{"compound": "LuIr₂ (111) deposited on CaIn₂P₂ (0001)", "method": "r2SCAN+rVV10", "remark": "this method failed a lab check: work of separation", "work per unit area to separate the interface into two free surfaces [J m-2]": 2.81}
{"compound": "P42/mnm TiO2(100) on P2/c MgWO4(010)", "method": "r2SCAN+rVV10", "work per unit area to separate the interface into two free surfaces [J m-2]": 0.404, "smallest cross-interface atomic separation [Å]": 1.99, "interface dipole barrier [eV]": 0.699}
{"compound": "ZrN (100) deposited on hexagonal GaN (101̄0)", "method": "r2SCAN+rVV10", "remark": "this method failed a lab check: work of separation", "work per unit area to separate the interface into two free surfaces [J m-2]": 2.27}
{"compound": "ZrAl₃ (101) deposited on Nb₄N₅ (100)", "method": "r2SCAN+rVV10", "work per unit area to separate the interface into two free surfaces [J m-2]": 2.56, "smallest cross-interface atomic separation [Å]": 1.88, "contact potential difference V_CPD [eV]": -0.246}
{"compound": "MgAg (100) deposited on Ru (0001), fit 2", "method": "r2SCAN+rVV10", "work per unit area to separate the interface into two free surfaces [J m-2]": 2.90, "smallest cross-interface atomic separation [Å]": 2.67, "contact potential difference V_CPD [eV]": -1.70}
{"compound": "NiS (022̄1) deposited on LiAlSi (110)", "method": "r2SCAN+rVV10", "remark": "this method failed a lab check: work of separation", "work per unit area to separate the interface into two free surfaces [J m-2]": 1.55}
{"compound": "R-3m As(0001) on C2/m CuAl(001)", "method": "r2SCAN+rVV10", "work per unit area to separate the interface into two free surfaces [J m-2]": 1.16, "smallest cross-interface atomic separation [Å]": 2.30, "contact potential difference V_CPD [eV]": 0.000914}
{"compound": "Mg₃Nb₆O₁₁ (112̄0) deposited on Si₃Ge (112) [diamond structure (110)]", "method": "r2SCAN+rVV10", "work per unit area to separate the interface into two free surfaces [J m-2]": 1.97, "smallest cross-interface atomic separation [Å]": 1.71, "interface dipole barrier [eV]": -1.56}
{"compound": "SnNb₂O₆ (100) deposited on CuInSe₂ (101)", "method": "r2SCAN+rVV10", "work per unit area to separate the interface into two free surfaces [J m-2]": 0.316, "smallest cross-interface atomic separation [Å]": 2.57, "interface dipole barrier [eV]": -0.602}
{"compound": "BaSb₂O₆ (101̄2) deposited on CuScO₂ (112̄0)", "method": "r2SCAN+rVV10", "work per unit area to separate the interface into two free surfaces [J m-2]": 1.42, "smallest cross-interface atomic separation [Å]": 1.97, "interface dipole barrier [eV]": 0.449}
{"compound": "La₂Hf₂O₇ (110) deposited on KMgF₃ (110)", "method": "r2SCAN+rVV10", "work per unit area to separate the interface into two free surfaces [J m-2]": 0.738, "smallest cross-interface atomic separation [Å]": 2.00, "interface dipole barrier [eV]": -0.238}
{"compound": "bcc W (110) deposited on Pd₁₆S₇ (110)", "method": "r2SCAN+rVV10", "work per unit area to separate the interface into two free surfaces [J m-2]": 4.28, "smallest cross-interface atomic separation [Å]": 2.47, "contact potential difference V_CPD [eV]": 0.182}
{"compound": "Fm-3m Na2S(111) on P63mc PbI2(0001) [4H polytype]", "method": "r2SCAN+rVV10", "work per unit area to separate the interface into two free surfaces [J m-2]": 0.232, "smallest cross-interface atomic separation [Å]": 3.60, "interface dipole barrier [eV]": -0.311}
{"compound": "CaZrO₃ (100) deposited on MgAs₄ (100)", "method": "r2SCAN+rVV10", "work per unit area to separate the interface into two free surfaces [J m-2]": 0.762, "smallest cross-interface atomic separation [Å]": 2.03, "interface dipole barrier [eV]": -0.469}
{"compound": "RuO₂ (110) deposited on Sr₃SnO (110), fit 2", "method": "r2SCAN+rVV10", "work per unit area to separate the interface into two free surfaces [J m-2]": 1.98, "smallest cross-interface atomic separation [Å]": 2.36, "contact potential difference V_CPD [eV]": 3.94}
{"compound": "Fmmm Cs2P3(001) on P63/mmc MoSe2(0001), fit 2", "method": "r2SCAN+rVV10", "work per unit area to separate the interface into two free surfaces [J m-2]": 0.287, "smallest cross-interface atomic separation [Å]": 3.58, "interface dipole barrier [eV]": -3.02}
{"compound": "Nb (110) deposited on Fe₃Al (110)", "method": "r2SCAN+rVV10", "work per unit area to separate the interface into two free surfaces [J m-2]": 4.50, "smallest cross-interface atomic separation [Å]": 2.61, "contact potential difference V_CPD [eV]": -0.155}
{"compound": "WSe₂ (0001) deposited on tetragonal BaTiO₃ (100), fit 2", "method": "r2SCAN+rVV10", "work per unit area to separate the interface into two free surfaces [J m-2]": 0.519, "smallest cross-interface atomic separation [Å]": 2.96, "interface dipole barrier [eV]": -0.283}
{"compound": "W₂C (010) deposited on NbSi₂ (101̄1)", "method": "r2SCAN+rVV10", "work per unit area to separate the interface into two free surfaces [J m-2]": 4.34, "smallest cross-interface atomic separation [Å]": 1.93, "contact potential difference V_CPD [eV]": -0.0378}
{"compound": "6H SiC (101̄0) deposited on PbZrO₃ (011)", "method": "r2SCAN+rVV10", "work per unit area to separate the interface into two free surfaces [J m-2]": 2.55, "smallest cross-interface atomic separation [Å]": 1.62, "interface dipole barrier [eV]": 1.02}
{"compound": "cubic TaN (100) deposited on TiC (100)", "method": "r2SCAN+rVV10", "work per unit area to separate the interface into two free surfaces [J m-2]": 4.39, "smallest cross-interface atomic separation [Å]": 2.16, "contact potential difference V_CPD [eV]": -1.38}
{"compound": "RbGeI₃ (110) deposited on AlInN₂ (100) [wurtzite (11-20)]", "method": "r2SCAN+rVV10", "work per unit area to separate the interface into two free surfaces [J m-2]": 0.736, "smallest cross-interface atomic separation [Å]": 1.98, "interface dipole barrier [eV]": 1.36}
{"compound": "Pt (111) deposited on Al₂O₃ (011̄2) (corundum structure)", "method": "r2SCAN+rVV10", "remark": "this method failed a lab check: a work of adhesion's change between two substrates", "reversible work per unit area to separate the interface into two free surfaces [J m-2]": 1.58, "metal–substrate work of adhesion Wa (not exceeding 2σ_metal) [J m-2]": 1.58, "Young–Dupré contact angle [deg]": 104, "experiment": "Pt on Al2O3 (α): work of adhesion = 2.16 J/m² ((0001) face, liquid metal, sessile drop)"}
{"compound": "Pt (100) deposited on LaSb (100), fit 2", "method": "r2SCAN+rVV10", "work per unit area to separate the interface into two free surfaces [J m-2]": 3.06, "smallest cross-interface atomic separation [Å]": 2.61, "contact potential difference V_CPD [eV]": 1.85}
{"compound": "I4/mmm SrGa4(112) on P4/mbm Mo3B2(100)", "method": "r2SCAN+rVV10", "work per unit area to separate the interface into two free surfaces [J m-2]": 3.35, "smallest cross-interface atomic separation [Å]": 2.38, "contact potential difference V_CPD [eV]": -0.715}
{"compound": "SrAg₅ (0001) deposited on TiSi₂ (001) [Fddd], fit 2", "method": "r2SCAN+rVV10", "work per unit area to separate the interface into two free surfaces [J m-2]": 1.95, "smallest cross-interface atomic separation [Å]": 2.66, "contact potential difference V_CPD [eV]": 0.643}
{"compound": "Pb₂ZrTiO₆ (100) [perovskite (110)] deposited on cubic La₂O₃ (110)", "method": "r2SCAN+rVV10", "work per unit area to separate the interface into two free surfaces [J m-2]": 1.93, "smallest cross-interface atomic separation [Å]": 2.05, "interface dipole barrier [eV]": 1.96}
{"compound": "Pnnm FeP2(010) on P21/m V2O5(001)", "method": "r2SCAN+rVV10", "work per unit area to separate the interface into two free surfaces [J m-2]": 1.02, "smallest cross-interface atomic separation [Å]": 1.55, "interface dipole barrier [eV]": -2.10}
{"compound": "Zr₃AlN (001) deposited on Cu₂ZnSiTe₄ (001)", "method": "r2SCAN+rVV10", "remark": "this method failed a lab check: work of separation", "work per unit area to separate the interface into two free surfaces [J m-2]": 1.95}
{"compound": "Pt₂Ge (101̄0) deposited on AlB2-type YSi₂ (112̄0)", "method": "r2SCAN+rVV10", "work per unit area to separate the interface into two free surfaces [J m-2]": 2.84, "smallest cross-interface atomic separation [Å]": 2.28, "contact potential difference V_CPD [eV]": 1.36}
{"compound": "Ag₃AsS₄ (010) deposited on Y₃TaO₇ (110)", "method": "r2SCAN+rVV10", "work per unit area to separate the interface into two free surfaces [J m-2]": 0.876, "smallest cross-interface atomic separation [Å]": 2.25, "interface dipole barrier [eV]": 1.11}
{"compound": "MgS (100) deposited on CaZnF₄ (001)", "method": "r2SCAN+rVV10", "work per unit area to separate the interface into two free surfaces [J m-2]": 1.36, "smallest cross-interface atomic separation [Å]": 1.94, "interface dipole barrier [eV]": -1.03}